Simulation summary

formula; space group; system; functional; result
Ru3O4; C2/m; -; DFT-r2SCAN; "crystallographic density D_x 8.07 g cm⁻³; energy relative to competing phases 324 meV per atom; cohesive energy per atom 5.02 eV per atom"
monoclinic BiFeO₄; No. 13; -; r2SCAN+U; net magnetization 0.00 μB per atom
rhombohedral Mg₃PN; No. 167; -; DFT-HSE06; computed min. direct gap 2.39 eV
monoclinic Mn₂Ni₃Ga; No. 12; -; OFR2; V/N 11.6 Å3/atom
Cs3Au3Bi2; Cmce; -; DFT-HSE06; "computed min. direct gap 1.65 eV; computed E_g (with SOC) 1.54 eV"
monoclinic C₁₃H₇N₃Se; No. 4; -; G0W0 from r2SCAN; computed E_g,dir − E_g (G0W0, no excitonic effects) 0.00 eV
tetragonal Y₂Be₂ZrO₇; No. 113; -; DFT-HSE06; computed VBM–CBM gap 5.70 eV
cubic tin diselenide; No. 205; (221)-oriented surface; r2SCAN+rVV10; specific surface energy 0.24 J m⁻²
rutile hafnium oxide; -; -; r2SCAN+U; net magnetization 0.00 μB per atom
triclinic Lu₂RuO₆; No. 2; -; DFT-r2SCAN; computed min. direct gap 0.73 eV
Fe2PdS4; P21/c; -; r2SCAN+rVV10; "crystallographic density D_x 4.31 g cm⁻³; energy relative to competing phases 92 meV per atom; cohesive energy per atom 4.24 eV per atom"
triclinic SrCuAsF₇; No. 2; -; DFT-r2SCAN; E_form -2.69 eV per atom